the gas-phase dissociation MoO(OH)2⁻ → Mo(OH)2 + O⁻ was studied in ωB97M-V//ωB97X-D3(BJ) (remark: not checked against measurements), where its dissociation energy at 0 K equals 6.44 eV.
the gas-phase oxidative addition of H2O to Rh(CH2CHCH2)(CO)2 to form RhH(CH2CHCH2)(OH)(CO)2 was studied in ωB97X-D3(BJ) (remark: a species has a lower, rearranged form), where its Δ_rS(298 K, 1 bar) equals -153.2 J/(mol K) and its zero-point energy correction to the reaction enthalpy equals 4.9 kJ/mol.
Within scalar-relativistic MP2, an isolated neutral Ag–Au atom pair (head-on impact, CM-frame energies, lowest electronic state obtained) (remark: not checked against measurements) is found to have a turning-point distance for a collision energy of 1 eV of 1.975 Å, a turning-point distance for a collision energy of 3 eV of 1.893 Å, a turning-point distance for a collision energy of 10 eV of 1.729 Å, a turning-point distance for a collision energy of 30 eV of 1.518 Å, a turning-point distance for a collision energy of 100 eV of 1.251 Å and a turning-point distance for a collision energy of 300 eV of 0.997 Å.
a single F atom on a pristine freestanding 1H-WS2 monolayer was studied in transition-state theory on rev-vdW-DF2 on r2SCAN+rVV10 geometries (remark: not checked against measurements; the atom probably desorbs more easily than it passes; rough, by a factor of ten or more; no tunnelling), where its log₁₀ of the rate in s⁻¹ of crossing the membrane's permeation barrier from the landing site (T = 25 °C) equals -46.6 and its log₁₀ of the rate in s⁻¹ of crossing the membrane's permeation barrier from the landing site (T = 400 °C) equals -14.3.